Q: What does ωB97M-V//ωB97X-D3(BJ) give for the process e⁻ + Sn(SH)₄ → Sn(SH)₃⁻ + SH (DEA, gas phase) (remark: not checked against measurements)?
A: The thermochemical threshold energy at 0 K is -0.25 eV.

Task: estimate the B2GP-PLYP-D3(BJ)//ωB97X-D3(BJ) result for the gas-phase dissociative ionization e⁻ + Ga(NCO) → Ga⁺ + NCO + 2 e⁻ (remark: not checked against measurements).
Answer: thermochemical threshold energy at 0 K 10.72 eV

Task: estimate the ωB97M-V//ωB97X-D3(BJ) result for the gas-phase dissociative ionization e⁻ + Ta(NEtMe)2 → Ta(NEtMe)⁺ (rearranged) + NEtMe + 2 e⁻ (remark: not checked against measurements; a ground state's spin is unsure).
Answer: thermochemical threshold energy at 0 K 10.47 eV

Q: What does r2SCAN-D4//ωB97X-D3(BJ) give for the CF₃CF₂CHOH + H⁻ channel of DEA to gaseous C₂F₅CH₂OH (parent molecule: 2,2,3,3,3-pentafluoro-1-propanol) (remark: not checked against measurements)?
A: The thermochemical threshold energy at 0 K is 3.09 eV.

Q: What does B2GP-PLYP-D3(BJ)//ωB97X-D3(BJ) give for the ZrF(OH) + F⁻ channel of DEA to gaseous ZrF₂(OH) (remark: not checked against measurements; a ground state's spin is unsure)?
A: The thermochemical threshold energy at 0 K is 3.60 eV.

Task: estimate the ωB97M-V//ωB97X-D3(BJ) result for the gas-phase dissociative ionization e⁻ + PH2(NHMe) → PH(NHMe)⁺ + H + 2 e⁻ (remark: not checked against measurements).
Answer: thermochemical threshold energy at 0 K 10.10 eV

Task: estimate the r2SCAN-D4//ωB97X-D3(BJ) result for electron-impact ion-pair formation from gas-phase MoF₅(SH) producing MoF₅⁻ and SH⁺ (remark: not checked against measurements).
Answer: thermochemical threshold energy at 0 K 9.15 eV

Q: What does r2SCAN-D4//ωB97X-D3(BJ) give for dissociative electron ionisation of an isolated ZrH₃(SH) molecule into ZrH₃⁺, neutral SH and 2 outgoing electrons (remark: not checked against measurements)?
A: The thermochemical threshold energy at 0 K is 11.52 eV.

Task: estimate the ωB97M-V//ωB97X-D3(BJ) result for the gas-phase ion-pair formation e⁻ + SFCl → SF⁺ + Cl⁻ + e⁻ (remark: not checked against measurements).
Answer: thermochemical threshold energy at 0 K 9.41 eV

Task: estimate the PBE0-D3(BJ)//ωB97X-D3(BJ) result for the gas-phase dissociative electron attachment e⁻ + SnH(NMe2) → SnH⁻ + NMe2 (remark: not checked against measurements).
Answer: thermochemical threshold energy at 0 K 1.39 eV

Q: What does CCSD(T)//ωB97X-D3(BJ) give for the gas-phase dissociative ionization e⁻ + OtBu → Me2CO + CH3⁺ + 2 e⁻ (parent molecule: tert-butoxyl radical) (remark: not checked against measurements)?
A: The thermochemical threshold energy at 0 K is 9.88 eV.

Q: What does r2SCAN-D4//ωB97X-D3(BJ) give for the gas-phase dissociative ionization e⁻ + Mo(NtBu)2(NMe2)2 → Mo(NtBu)(NMe2)2⁺ + NtBu + 2 e⁻ (remark: not checked against measurements)?
A: The thermochemical threshold energy at 0 K is 10.25 eV.

Q: What does r2SCAN-D4//ωB97X-D3(BJ) give for electron-impact cracking of HfCl(NH₂)₂ gas to Hf(NH₂)₂⁺ + Cl + 2e⁻ (remark: not checked against measurements)?
A: The thermochemical threshold energy at 0 K is 11.60 eV.

Q: What does PBE0-D3(BJ)//ωB97X-D3(BJ) give for the gas-phase dissociative electron attachment e⁻ + C2H3F → CHF + CH2⁻ (parent molecule: fluoroethylene) (remark: not checked against measurements)?
A: The thermochemical threshold energy at 0 K is 6.49 eV.

Task: estimate the r2SCAN-D4//ωB97X-D3(BJ) result for the gas-phase dissociative electron attachment e⁻ + SnCl2(C2H4) → SnCl(C2H4)⁻ + Cl (remark: not checked against measurements).
Answer: thermochemical threshold energy at 0 K 2.03 eV

Q: What does PBE0-D3(BJ)//ωB97X-D3(BJ) give for the gas-phase dissociative electron attachment e⁻ + VO2Br → VOBr + O⁻ (remark: not checked against measurements)?
A: The thermochemical threshold energy at 0 K is 3.65 eV.

Task: estimate the r2SCAN-D4//ωB97X-D3(BJ) result for the gas-phase dissociative electron attachment e⁻ + Ti(NMe2)2 → Ti(NMe2)⁻ + NMe2 (remark: not checked against measurements).
Answer: thermochemical threshold energy at 0 K 3.00 eV

Q: What does PBE0-D3(BJ)//ωB97X-D3(BJ) give for the gas-phase dissociative electron attachment e⁻ + InH(OiPr) → InH + OiPr⁻ (remark: not checked against measurements)?
A: The thermochemical threshold energy at 0 K is 0.22 eV.

Task: estimate the PBE0-D3(BJ)//ωB97X-D3(BJ) result for the B(NH₂) + Cl⁻ channel of DEA to gaseous BCl(NH₂) (remark: not checked against measurements).
Answer: thermochemical threshold energy at 0 K 0.50 eV

Q: What does B2GP-PLYP-D3(BJ)//ωB97X-D3(BJ) give for the gas-phase dissociative ionization e⁻ + HfMe(OMe) → HfMe⁺ + OCH3 + 2 e⁻ (remark: not checked against measurements)?
A: The thermochemical threshold energy at 0 K is 11.66 eV.

Q: What does B2GP-PLYP-D3(BJ)//ωB97X-D3(BJ) give for the electron-attachment-induced fragmentation of vapor-phase WOBr₂ into WOBr⁻ and neutral Br (remark: not checked against measurements; a ground state's spin is unsure)?
A: The thermochemical threshold energy at 0 K is 2.29 eV.

Task: estimate the r2SCAN-D4//ωB97X-D3(BJ) result for the gas-phase ion-pair formation e⁻ + ZnHMe → ZnMe⁺ + H⁻ + e⁻ (remark: not checked against measurements).
Answer: thermochemical threshold energy at 0 K 10.07 eV

Task: estimate the ωB97M-V//ωB97X-D3(BJ) result for the gas-phase ion-pair formation e⁻ + MoCl3(PMe3)2 → MoCl3(PMe3)⁻ + PMe3⁺ + e⁻ (remark: not checked against measurements).
Answer: thermochemical threshold energy at 0 K 7.03 eV

Task: estimate the ωB97M-V//ωB97X-D3(BJ) result for dissociative ionization of gaseous GeH₂F into GeH₂ + F⁺ + 2 e⁻ by electron impact (remark: not checked against measurements).
Answer: thermochemical threshold energy at 0 K 21.57 eV

Task: estimate the PBE0-D3(BJ)//ωB97X-D3(BJ) result for the gas-phase dissociative electron attachment e⁻ + Ge(OEt) → Ge + OEt⁻ (remark: not checked against measurements; an atom's spin-orbit lowering may be too small).
Answer: thermochemical threshold energy at 0 K 2.07 eV

Q: What does ωB97M-V//ωB97X-D3(BJ) give for the gas-phase ion-pair formation e⁻ + Ru(allyl)Br(CO)3 → RuBr(CO)3⁻ + allyl⁺ + e⁻ (remark: not checked against measurements)?
A: The thermochemical threshold energy at 0 K is 7.96 eV.

Task: estimate the PBE0-D3(BJ)//ωB97X-D3(BJ) result for the gas-phase dissociative electron attachment e⁻ + AlH(NCO) → AlH⁻ + NCO (remark: not checked against measurements).
Answer: thermochemical threshold energy at 0 K 3.59 eV

Q: What does ωB97M-V//ωB97X-D3(BJ) give for the gas-phase dissociative electron attachment e⁻ + Mo(MeCp)(CO)2(NO) → Mo(CO)2(NO) + MeCp⁻ (remark: not checked against measurements; the double hybrid and the other functionals disagree)?
A: The thermochemical threshold energy at 0 K is 3.49 eV.

Q: What does r2SCAN-D4//ωB97X-D3(BJ) give for the gas-phase dissociative ionization e⁻ + GaMe3(AsH3) → GaMe2(AsH3) + CH3⁺ + 2 e⁻ (remark: not checked against measurements)?
A: The thermochemical threshold energy at 0 K is 13.10 eV.

Q: What does B2GP-PLYP-D3(BJ)//ωB97X-D3(BJ) give for the gas-phase dissociative ionization e⁻ + WF6(NMe3) → WF5(NMe3)⁺ + F + 2 e⁻ (remark: not checked against measurements)?
A: The thermochemical threshold energy at 0 K is 11.45 eV.

Q: What does PBE0-D3(BJ)//ωB97X-D3(BJ) give for the gas-phase dissociative ionization e⁻ + InCl(NEt2) → In(NEt2) + Cl⁺ + 2 e⁻ (remark: not checked against measurements)?
A: The thermochemical threshold energy at 0 K is 15.50 eV.

Task: estimate the PBE0-D3(BJ)//ωB97X-D3(BJ) result for the gas-phase dissociative electron attachment e⁻ + BiPh → Bi + Ph⁻ (remark: not checked against measurements).
Answer: thermochemical threshold energy at 0 K 1.38 eV